Simulation summary

At the rev-vdW-DF2 level, the band of the bend of OH bonded to Ga and Si (one mode per cell) at the reacting site after the step O-H* + GaMe3 → O-GaMe2* + CH4 on α-cristobalite SiO2(101) with 4.9 single silanols per nm² (1.6 nm² cell) (remark: such values missed their lab check in r2SCAN+rVV10; the product may have lower forms) shows an ω_harm of 1073 cm⁻¹.
At the DFT (PBEsol) level, the band of the skeletal bend at Al bonded to six O (mixed with the Hf-O stretch of O bonded to three Al and Hf; antisymmetric Al-O stretch of O bonded to three Al and Hf; one mode per cell) at the reacting site after the step HfCl4 → HfCl3* + Cl* on bare α-Al2O3(0001) (1.4 nm² cell) (remark: such values missed their lab check in r2SCAN+rVV10; the product may have lower forms) shows an ω_harm of 743 cm⁻¹.